hexagonal Ti6InSb2 [P-62m, No. 189] | SevenNet-l3i5 (machine-learned potential) (remark: doubtful: it relaxed to a cell whose proportions differ from the given one's by over 8%) | shear modulus (Hill average): 19.28 GPa | Young's modulus (Hill average): 54.76 GPa | elastic constant C11: 136.7 GPa | elastic constant C12: 123.1 GPa | elastic constant C13: 100.7 GPa | elastic constant C33: 120.0 GPa
Cs2LaBiS4 [P2/m] | SevenNet-l3i5 (machine-learned potential) | shear modulus (Hill average): 18.61 GPa | Young's modulus (Hill average): 47.56 GPa | Poisson's ratio (Hill average): 0.278 | longitudinal speed of sound in a polycrystal: 3.554 km/s | transverse speed of sound in a polycrystal: 1.972 km/s | elastic Debye temperature: 205.6 K
Ag2YGaSe4 [I-4] | PET-MAD-S 1.6 (machine-learned potential) | shear modulus (Hill average): 8.80 GPa | Young's modulus (Hill average): 24.93 GPa | elastic constant C11: 55.83 GPa | elastic constant C12: 45.23 GPa | elastic constant C13: 46.89 GPa | elastic constant C33: 61.77 GPa
rhombohedral Zn2BiSbO6 [R-3, No. 148] | SevenNet-0 (machine-learned potential) | shear modulus (Hill average): 42.73 GPa | Young's modulus (Hill average): 115.4 GPa | elastic constant C11: 221.4 GPa | elastic constant C12: 113.5 GPa | elastic constant C13: 94.40 GPa | elastic constant C33: 146.8 GPa
Ti4CuAl5 [P-6m2] | EAM (force field) | shear modulus (Hill average): 26.70 GPa | Young's modulus (Hill average): 71.46 GPa | elastic constant C11: 123.0 GPa | elastic constant C12: 65.00 GPa | elastic constant C13: 40.71 GPa | elastic constant C33: 124.8 GPa
cubic GaVO4 [F-43m, No. 216] | LDA+U | shear modulus (Hill average): 18.17 GPa | Young's modulus (Hill average): 51.45 GPa | elastic constant C11: 116.1 GPa | elastic constant C12: 94.50 GPa | elastic constant C44: 25.75 GPa
trigonal Cu2In3 [P-3m1, No. 164] | PET-OMat-S (machine-learned potential) | shear modulus (Hill average): 5.90 GPa | Young's modulus (Hill average): 17.12 GPa | elastic constant C11: 65.81 GPa | elastic constant C12: 61.08 GPa | elastic constant C13: 46.53 GPa | elastic constant C33: 97.26 GPa
tetragonal MgLaZnIn2 [I4mm, No. 107] | SevenNet-0 (machine-learned potential) | shear modulus (Hill average): 13.84 GPa | Young's modulus (Hill average): 38.05 GPa | elastic constant C11: 64.61 GPa | elastic constant C12: 38.94 GPa | elastic constant C13: 44.80 GPa | elastic constant C33: 72.64 GPa